Simulation summary

With LAK + Landauer transport, we obtain for the hcp Ru (10-13)[1-210] symmetrical tilt grain boundary containing F (solute in place of Ru, solute density per area 4.5 nm⁻²) (remark: the same calculation in r2SCAN missed its lab check on pure metals' clean boundaries; may not be converged) an added area-specific resistance vs. the undoped boundary of 0.343 fΩ m², an areal resistance of 0.661 fΩ m², a mean electron reflection probability of 53.9 % and a Landauer conductance divided by cross-sectional area of 0.8153 ×10¹⁵ S/m².

With optB88-vdW//rev-vdW-DF2, we obtain for Al(CH3)3 on Mo(110) with 14.3 preadsorbed Al atoms per nm² (simulation cell of 1.12 nm² in the surface plane) (remark: the same calculation in rev-vdW-DF2 missed its lab check on clean surfaces; an adsorbed state may be short-lived) an adsorption energy (negative values indicate binding) of -0.69 eV and an adsorption energy difference from the bare surface (positive if weaker) of 1.08 eV.